First-principles data

Compound; Symmetry; Method; Result; measured
In4Te2SeS; P3m1; r2SCAN+D4; calculated smallest direct gap 0.495 eV; -
lead bromide; P4_2/mnm; DFT (PBEsol); "mean electronic relative permittivity 5.206; long-wavelength refractive index (mean over directions) 2.282"; PbBr2 (Pnma): refractive index 2.53 (white light)